Computed values

Compound  Symmetry  Case  Method  Remark  Result
Hf3NbO8  No. 65  +4.5% [010] uniaxial strain  DFT (r2SCAN)  -  density of states within about 0.4 eV of the Fermi level 0.397 states/eV per atom; uniaxial stress, positive in tension 21.27 GPa
ZnSnBi2  No. 225  -  DFT (PBEsol)  -  volume 26 Å³/atom
SnCdSSe  No. 10  -  AM05  doubtful: it includes the strain energy of another functional's geometry  energy of formation -0.4 eV/atom
MgPd3Cu2  No. 164  -  DFT (r2SCAN)  -  density of states within about 0.2 eV of the Fermi level 0.204 states/eV per atom